At the DFT (r2SCAN) level, Ca3Ti5O12 [Ia-3d] shows a mean atomic volume of 12.4 Å³ per atom. At the linear response in r2SCAN level, Ti6O2N [P-31m] shows an electron-phonon interaction constant λ of 0.651. According to DFT (r2SCAN), PrGaO3 [R-3c] (remark: 4f moments left out) has a magnetization M of 0.00 μB per atom. According to DFT (r2SCAN), Cu4HfTe4 [I-42m] has an optical permittivity ε_opt of 9.62, a min. optical phonon freq. (Γ point) of 63 cm^-1, a highest zone-centre vibrational frequency including the LO shift of 217 cm^-1, an average polar-mode frequency ⟨ω⟩ of 154 cm^-1 and a lowest principal static relative permittivity of 10.3.